Calculated properties

zircon-type TbVO4; r2SCAN; G-modulus: 53 GPa; elastic modulus: 141 GPa
TiMoC2 (P6_3/mmc, #194); r2SCAN; G-modulus: 220 GPa; elastic modulus: 535 GPa
Ho3VO6 (R-3, #148); r2SCAN+U; G-modulus: 43 GPa; elastic modulus: 119 GPa
Mn5SiB2 (I4/mcm, #140); r2SCAN; G-modulus: 135 GPa; elastic modulus: 317 GPa
BiSc4Te3 (P-6m2); r2SCAN+rVV10; G-modulus: 40 GPa; elastic modulus: 99 GPa
Ba3Sr3Sb2N2 (P63/mmc); r2SCAN+rVV10; G-modulus: 33 GPa; elastic modulus: 78 GPa
InAlSeS2 (Cmc2_1, #36); r2SCAN+rVV10; G-modulus: 21 GPa; elastic modulus: 53 GPa
Nd2Co3Al9 (Cmcm, #63); PBEsol; G-modulus: 76 GPa; elastic modulus: 187 GPa